DFT results

When monoclinic Y6C2NTe3 in No. 12 is calculated with DFT (r2SCAN), the interband imaginary permittivity ε″ at 3 eV is 5.9 and the interband imaginary permittivity ε″ at 5 eV is 9.9. When tetragonal zinc tin antimonide in No. 115 is calculated with r2SCAN+rVV10, the interband imaginary permittivity ε″ at 3 eV is 19 and the interband imaginary permittivity ε″ at 5 eV is 9.9. We ran DFT (r2SCAN) on monoclinic NiCu2Sn4 in No. 12 and found that its interband imaginary permittivity ε″ at 3 eV is 15 and its interband imaginary permittivity ε″ at 5 eV is 6.7. We ran DFT (r2SCAN) on tetragonal FeCo5In4 in No. 123 and found that its interband imaginary permittivity ε″ at 3 eV is 11 and its interband imaginary permittivity ε″ at 5 eV is 11. When hexagonal MgNi3Rh3P4 in No. 187 is calculated with DFT (r2SCAN), the interband imaginary permittivity ε″ at 3 eV is 12 and the interband imaginary permittivity ε″ at 5 eV is 8.8. We ran DFT (r2SCAN) on orthorhombic TiIr4Ga3 in No. 51 and found that its interband imaginary permittivity ε″ at 0.5 eV is 40, its interband imaginary permittivity ε″ at 0.75 eV is 37, its interband imaginary permittivity ε″ at 1 eV is 31, its interband imaginary permittivity ε″ at 1.25 eV is 26, its interband imaginary permittivity ε″ at 1.5 eV is 23 and its interband imaginary permittivity ε″ at 2 eV is 22. When ThSi2-type barium digermanide is calculated with DFT (r2SCAN), the interband imaginary permittivity ε″ at 3 eV is 12 and the interband imaginary permittivity ε″ at 5 eV is 7.4. We ran DFT (r2SCAN) on tetragonal Ca2Ni3CuGa4 in No. 115 and found that its interband imaginary permittivity ε″ at 0.5 eV is 103, its interband imaginary permittivity ε″ at 0.75 eV is 63, its interband imaginary permittivity ε″ at 1 eV is 35, its interband imaginary permittivity ε″ at 1.25 eV is 22, its interband imaginary permittivity ε″ at 1.5 eV is 16 and its interband imaginary permittivity ε″ at 2 eV is 14. When La4AuGa3 in Pmm2 is calculated with DFT (r2SCAN), the interband imaginary permittivity ε″ at 3 eV is 7.4 and the interband imaginary permittivity ε″ at 5 eV is 8.5. We ran DFT (r2SCAN) on orthorhombic YIr2Al10 in No. 63 and found that its interband imaginary permittivity ε″ at 3 eV is 20 and its interband imaginary permittivity ε″ at 5 eV is 9.7. We ran DFT (r2SCAN) on B2 LaAg and found that its interband imaginary permittivity ε″ at 0.5 eV is 28, its interband imaginary permittivity ε″ at 0.75 eV is 26, its interband imaginary permittivity ε″ at 1 eV is 21, its interband imaginary permittivity ε″ at 1.25 eV is 18, its interband imaginary permittivity ε″ at 1.5 eV is 15 and its interband imaginary permittivity ε″ at 2 eV is 12. We ran DFT (r2SCAN) on tetragonal Ni2PtCu in No. 119 and found that its interband imaginary permittivity ε″ at 3 eV is 11 and its interband imaginary permittivity ε″ at 5 eV is 5.2. When 2H-niobium disulfide is calculated with r2SCAN+rVV10, the interband imaginary permittivity ε″ at 3 eV is 2.4 and the interband imaginary permittivity ε″ at 5 eV is 9.1. When monoclinic LaPdCu in No. 12 is calculated with DFT (r2SCAN), the interband imaginary permittivity ε″ at 0.5 eV is 53, the interband imaginary permittivity ε″ at 0.75 eV is 44, the interband imaginary permittivity ε″ at 1 eV is 36, the interband imaginary permittivity ε″ at 1.25 eV is 25, the interband imaginary permittivity ε″ at 1.5 eV is 19 and the interband imaginary permittivity ε″ at 2 eV is 15. When orthorhombic Y3InSe2 in No. 71 is calculated with r2SCAN+rVV10, the interband imaginary permittivity ε″ at 3 eV is 7.9 and the interband imaginary permittivity ε″ at 5 eV is 5.3. When Y4GaSbTe2 in P2/m is calculated with r2SCAN+rVV10, the interband imaginary permittivity ε″ at 3 eV is 8.5 and the interband imaginary permittivity ε″ at 5 eV is 9.1. When hexagonal Mg3IrPd2Sn3 in No. 189 is calculated with DFT (r2SCAN), the interband imaginary permittivity ε″ at 0.5 eV is 42, the interband imaginary permittivity ε″ at 0.75 eV is 54, the interband imaginary permittivity ε″ at 1 eV is 57, the interband imaginary permittivity ε″ at 1.25 eV is 35, the interband imaginary permittivity ε″ at 1.5 eV is 26 and the interband imaginary permittivity ε″ at 2 eV is 16. We ran DFT (r2SCAN) on tetragonal La2PtZn3Al4 in No. 115 and found that its interband imaginary permittivity ε″ at 3 eV is 12 and its interband imaginary permittivity ε″ at 5 eV is 8.2. We ran DFT (r2SCAN) on monoclinic V3Se4 in No. 12 and found that its interband imaginary permittivity ε″ at 3 eV is 9.8 and its interband imaginary permittivity ε″ at 5 eV is 8.9. We ran DFT (r2SCAN) on orthorhombic Ag3Zn2 in No. 71 and found that its interband imaginary permittivity ε″ at 0.5 eV is 45, its interband imaginary permittivity ε″ at 0.75 eV is 31, its interband imaginary permittivity ε″ at 1 eV is 14, its interband imaginary permittivity ε″ at 1.25 eV is 6.5, its interband imaginary permittivity ε″ at 1.5 eV is 4.6 and its interband imaginary permittivity ε″ at 2 eV is 5.7. We ran DFT (r2SCAN) on Ti2RuPd in P4/mmm and found that its interband imaginary permittivity ε″ at 0.5 eV is 58, its interband imaginary permittivity ε″ at 0.75 eV is 54, its interband imaginary permittivity ε″ at 1 eV is 31, its interband imaginary permittivity ε″ at 1.25 eV is 19, its interband imaginary permittivity ε″ at 1.5 eV is 14 and its interband imaginary permittivity ε″ at 2 eV is 17. When cubic ScCoCuAl in No. 216 is calculated with DFT (r2SCAN), the interband imaginary permittivity ε″ at 3 eV is 9.3 and the interband imaginary permittivity ε″ at 5 eV is 11. We ran DFT (r2SCAN) on tetragonal Y2Ni3CuAs4 in No. 115 and found that its interband imaginary permittivity ε″ at 3 eV is 12 and its interband imaginary permittivity ε″ at 5 eV is 8.9. When tetragonal Sc5Rh4Cu in No. 123 is calculated with DFT (r2SCAN), the interband imaginary permittivity ε″ at 3 eV is 6.4 and the interband imaginary permittivity ε″ at 5 eV is 12. When monoclinic Sc2Pt3Cu2 in No. 12 is calculated with DFT (r2SCAN), the interband imaginary permittivity ε″ at 3 eV is 11 and the interband imaginary permittivity ε″ at 5 eV is 11. When tetragonal CeFeSiN in No. 129 is calculated with DFT (r2SCAN), the interband imaginary permittivity ε″ at 3 eV is 9.0 and the interband imaginary permittivity ε″ at 5 eV is 6.9. We ran DFT (r2SCAN) on Ti4RhIr in C2/m and found that its interband imaginary permittivity ε″ at 3 eV is 16 and its interband imaginary permittivity ε″ at 5 eV is 12. When CaLaRhAu in Amm2 is calculated with DFT (r2SCAN), the interband imaginary permittivity ε″ at 0.5 eV is 41, the interband imaginary permittivity ε″ at 0.75 eV is 17, the interband imaginary permittivity ε″ at 1 eV is 24, the interband imaginary permittivity ε″ at 1.25 eV is 31, the interband imaginary permittivity ε″ at 1.5 eV is 23 and the interband imaginary permittivity ε″ at 2 eV is 19. When D03 Fe3Ni is calculated with DFT (r2SCAN), the interband imaginary permittivity ε″ at 3 eV is 13 and the interband imaginary permittivity ε″ at 5 eV is 6.0. We ran DFT (r2SCAN) on orthorhombic BaAuIn4 in No. 63 and found that its interband imaginary permittivity ε″ at 3 eV is 11 and its interband imaginary permittivity ε″ at 5 eV is 3.6. When orthorhombic Hf2ZrIrAu2Al3 in No. 38 is calculated with DFT (r2SCAN), the interband imaginary permittivity ε″ at 0.5 eV is 34, the interband imaginary permittivity ε″ at 0.75 eV is 37, the interband imaginary permittivity ε″ at 1 eV is 29, the interband imaginary permittivity ε″ at 1.25 eV is 24, the interband imaginary permittivity ε″ at 1.5 eV is 28 and the interband imaginary permittivity ε″ at 2 eV is 18. We ran DFT (r2SCAN) on orthorhombic HfPtAl2 in No. 63 and found that its interband imaginary permittivity ε″ at 0.5 eV is 23, its interband imaginary permittivity ε″ at 0.75 eV is 24, its interband imaginary permittivity ε″ at 1 eV is 22, its interband imaginary permittivity ε″ at 1.25 eV is 26, its interband imaginary permittivity ε″ at 1.5 eV is 32 and its interband imaginary permittivity ε″ at 2 eV is 23.